crystal & space group & theory & remark & magnetic moment per atom [μB per atom] \\
\hline
Pt$_3$Pa$_2$SrP$_3$ & P-6m2 & DFT-PBEsol & - & 0.00 \\
Zn$_2$PoO$_3$Br$_2$ & Pccn & r2SCAN+rVV10 & - & 0.00 \\
CuNaO$_2$ & C2/m & DFT-r2SCAN & - & 0.00 \\
ZnSbAs & Pna2$_1$ & r2SCAN+D4 & - & 0.00 \\
NaSbSe$_2$ & R-3m & DFT-r2SCAN & - & 0.00 \\
BeMoHfSi & Amm2 & DFT (LDA) & - & 0.00 \\
Zr$_3$Se$_4$ & P6$_3$/m & DFT-r2SCAN & - & 0.00 \\
PtLi & P6$_3$/mmc & DFT-r2SCAN & - & 0.00 \\
KCN4 & C2/m & HSE06+D3 & - & 0.00 \\
Mn$_3$MoW$_2$B$_4$ & Amm2 & DFT-r2SCAN & - & 0.00 \\
NaLuSeS & R3m & DFT-r2SCAN & - & 0.00 \\
Ac$_3$Na$_3$Se$_2$S$_4$ & P-3m1 & DFT-r2SCAN & - & 0.00 \\
rhombohedral Sb1 Si1 Te3 & R-3 & r2SCAN+D4 & - & 0.00 \\
PdH & Pm-3m & DFT-r2SCAN & - & 0.00 \\
Sc$_2$NaRbO$_4$ & P2/m & r2SCAN+rVV10 & - & 0.00 \\
LuYAl2O6 & Pmc21 & DFT-r2SCAN & - & 0.00 \\
Ti3MoC4 & Pm-3m & DFT-r2SCAN & - & 0.00 \\
SrTeO$_3$ & P1 & DFT-r2SCAN & - & 0.00 \\
Sr$_2$H$_3$I & P-3m1 & r2SCAN+rVV10 & - & 0.00 \\
Tl$_3$CsI$_4$ & R-3m & DFT-r2SCAN & - & 0.00 \\
AlLa & Cmcm & r2SCAN+rVV10 & - & 0.00 \\
LiBaSrAu & Pmmn & DFT-r2SCAN & - & 0.00 \\
AcKO$_2$ & C2/c & DFT-r2SCAN & - & 0.00 \\
Zr$_3$Lu & Pm-3m & DFT-r2SCAN & - & 0.00 \\
ZnSrCl$_4$ & I4$_1$/a & rev-vdW-DF2 & - & 0.00 \\
AuAgBr$_2$ & Ibam & vdW-DF-cx & - & 0.00 \\
CaAg$_2$GeS$_4$ & I222 & DFT-r2SCAN & - & 0.00 \\
perovskite-type YRh3B & Pm-3m & DFT-r2SCAN & the magnetic order is undecided & 0.12 \\
monoclinic NbCeO$_4$ & - & DFT-r2SCAN & the magnetic order is undecided & 0.17 \\
Cu$_2$MgY$_2$ & Cmmm & DFT-r2SCAN & - & 0.00 \\
ThGeH & Cmcm & DFT-r2SCAN & - & 0.00 \\
Mn2O3 & R-3 & r2SCAN+U & - & 0.00 \\